First-principles data

Formula  System  Functional  Remark  m_Hirshfeld(Y) [μB]  Total magnetic moment [μB]
single Y atom on freestanding 1T-HfSe₂ monolayer with one Se vacancy in the top Se layer  adsorption from the upper side, relaxed  r2SCAN+rVV10  the spin state depends on the k-mesh  0.41  3
single yttrium atom on free-standing graphene with a V2(555-777) defect  activated state for permeation through the membrane  r2SCAN+rVV10  an electronic state is unsure; the spin state depends on the k-mesh  0.01  0